Computed values

the reaction CCHC* → CHC* + C* on Rh(111) precovered with 13.9 O per nm², 1.01 nm² cell
functional: rev-vdW-DF2
remark: not checked against measurements; the surface itself rearranges; the layer rearranges into a higher form than its reference, and a lower one may exist; an adsorbed state may be short-lived; an adsorbed atom has sunk below the surface
ΔE of reaction with adsorbates at infinite separation: -0.11 eV

the reaction Mo(acac)* + O* → Mo* + CH3C(O)2CHC(CH3)O* on Mo(110), acac: acetylacetonate
functional: RPBE//rev-vdW-DF2
remark: this method puts whole depositions too far uphill
ΔE of reaction with adsorbates at infinite separation: 1.37 eV

the reaction SiHCl2* → SiHCl* + Cl* on Si-terminated tetragonal MoSi2(112)
functional: r2SCAN+rVV10//rev-vdW-DF2
remark: not checked against measurements
ΔE of reaction with adsorbates at infinite separation: -0.44 eV

MoO2(NH)Br2(a) + H(a) → MoO2(NH)Br(a) + HBr(a) step on a β-Mo2N(001) slab with both Mo and N in the terminating layer
functional: rev-vdW-DF2
remark: this method puts whole depositions too far uphill; the program warned about an electronic state
ΔE of reaction with adsorbates at infinite separation: 0.81 eV